DFT results

We ran GW (G0W0 from PBEsol) on TaRb2CsTe4 [I-42m] and found that its calculated minimum vertical band gap is 2.635 eV.
When SrNbSbO6 [P312] is calculated with LMBJ, the electron band mass is 1.20 m₀.
When Sc2MgGeO6 [P-3m1] (-1.6% biaxial strain in the (0001) plane) is calculated with GAM (remark: without LO-TO splitting), the highest phonon wavenumber at q = 0 (without LO–TO splitting) is 770 cm⁻¹.
When Al2GaIn2P5 [I-4m2] is calculated with DFT (PBEsol) (remark: without LO-TO splitting), the highest phonon wavenumber at q = 0 (without LO–TO splitting) is 434 cm⁻¹.